First-principles data

SrAg9Ga2(301) slab (I4_1/amd, #141) / r2SCAN / surface energy per unit area 0.91 J/m2
Mg3Se2S(101) slab (Cc, #9) / r2SCAN / surface energy per unit area 0.58 J/m2
Mg2PdCu3(10-14) slab (R-3m, #166) / r2SCAN / surface energy per unit area 1.43 J/m2
Y17Bi6SbO36(001) slab (P1, #1) / r2SCAN / surface energy per unit area 0.83 J/m2
TaIr2Zn(114) slab (I4/mmm, #139) / r2SCAN / surface energy per unit area 2.63 J/m2
CaNi4B (P6/mmm), (20-21) surface, no spin / PBEsol / surface energy per unit area 2.01 J/m2
Bi3In3Se8 (R-3m), (10-11) surface / r2SCAN+rVV10 / surface energy per unit area 0.31 J/m2
Ta2V3Si(10-10) slab (P6_3/mmc, #194) / r2SCAN / surface energy per unit area 2.64 J/m2
Zr6ON2(011) slab (Pnnm, #58) / r2SCAN / surface energy per unit area 1.93 J/m2
pyrochlore Y2Ti2O7(100) slab / r2SCAN+rVV10 / surface energy per unit area 2.04 J/m2
SrNi2(AsO4)2 (I41cd), (100) surface / r2SCAN+U (remark: may be polar) / surface energy per unit area 1.22 J/m2
GaOF(100) slab (Pnma, #62) / r2SCAN / surface energy per unit area 0.54 J/m2
Sr2ZnMoO6(011) slab (P2_1/c, #14) / r2SCAN / surface energy per unit area 1.04 J/m2
Fe10OF19(115) slab (Amm2, #38) / r2SCAN+U (remark: may be polar) / surface energy per unit area 0.68 J/m2
RhIn3(100) slab (P4_2/mnm, #136) / RPBE / surface energy per unit area 0.64 J/m2
Mn3Fe(110) slab (P1, #1) / r2SCAN / surface energy per unit area 1.92 J/m2
UPt8(110) slab (I4/mmm, #139) / r2SCAN / surface energy per unit area 1.65 J/m2
Sr2ReN3(11-1) slab (C2/c, #15) / r2SCAN / surface energy per unit area 0.79 J/m2
Tm3Mg2Al (P-3m1), (12-32) surface / r2SCAN / surface energy per unit area 1.27 J/m2
Sc3Sb2Se (Immm), (103) surface / r2SCAN / surface energy per unit area 0.52 J/m2
Hg8Cd3FeTe12 (P1), (110) surface / r2SCAN+rVV10 / surface energy per unit area 0.34 J/m2
Hf2CAs(10-11) slab (P6_3/mmc, #194) / r2SCAN / surface energy per unit area 1.84 J/m2
Ga3Tc(NO2)4(NO3)16(110) slab (I-4, #82) / r2SCAN+rVV10 / surface energy per unit area 0.20 J/m2
Sr3Al2O6(10-11) slab (R-3, #148) / r2SCAN / surface energy per unit area 1.09 J/m2
IrB2(110) slab (C2/m, #12) / r2SCAN / surface energy per unit area 0.97 J/m2
Sc3SbTe2(01-18) slab (R-3m, #166) / r2SCAN+rVV10 / surface energy per unit area 0.88 J/m2
Sr3Ga2O6(101) slab (P1, #1) / r2SCAN+rVV10 / surface energy per unit area 1.15 J/m2
sulvanite-type Cu3TaTe4(311) slab / r2SCAN (remark: may be polar) / surface energy per unit area 0.55 J/m2
TbMn2Ge2(112) slab (I4/mmm, #139) / r2SCAN / surface energy per unit area 1.27 J/m2
CeIrSi(201) slab (P2_13, #198) / r2SCAN / surface energy per unit area 1.45 J/m2
La24In7BO48(11-1) slab (Cm, #8) / r2SCAN / surface energy per unit area 1.00 J/m2
Cr2Rh4C (P-3m1), (0001) surface / r2SCAN / surface energy per unit area 1.98 J/m2